cubic Y4C3 (space group I-43d, #220)
functional: DFT (r2SCAN)
powder d_eff: 82.2 pm/V
largest nonlinear optical coefficient d with fundamental and second harmonic polarised in the same direction: 112 pm/V
refraction index: 3.706
Miller δ: 0.040 pm/V

hexagonal Y3RhIn5 (space group P-62m, #189)
functional: DFT (r2SCAN)
maximum phonon energy: 23 meV

cubic Zr3N4
functional: DFT (r2SCAN)
maximum TSM electromechanical coupling k²: 1.8 %
max. e31,f (clamped film): 1.02 C/m²
highest figure of merit for piezoelectric energy harvesting: 2.6 GPa

monoclinic Mg3SeS2 (space group Cc, #9), at 300 K
functional: DFT (r2SCAN)
lattice thermal conductivity along the a axis: 14 W/(m·K)
b-direction phonon thermal conductivity k_ph: 12 W/(m·K)
κ_L along c: 14 W/(m·K)